Calculations on orthorhombic HfZrGe$_2$O$_8$ in C222 with GGA-PBEsol yield an electron effective mass of 0.56 mₑ.
Calculations on monoclinic ordered Sn$_{0.125}$Si$_{0.875}$ in Cm (uniaxial [100] strain of +4.5%, laterally clamped) with r²SCAN yield an average nearest-neighbor distance ⟨d$_{NN}$⟩ of 2.411 Å, a shortest Sn–neighbor distance in the first coordination shell of 2.532 Å and a distance from Sn to its farthest first-shell neighbor of 2.615 Å.
With LDA, we obtain for trigonal TiReSSe$_3$ in P3m1 a density of states within about 0.2 eV of the Fermi energy of 0.676 states/eV per atom and a largest on-site spin moment of 0.000 Bohr magnetons.
Calculations on orthorhombic CoCu$_2$Al in Immm with PET-OMat-S (machine-learned potential) (remark: without LO-TO splitting) yield a highest optical phonon frequency at Γ of 334 cm^-1.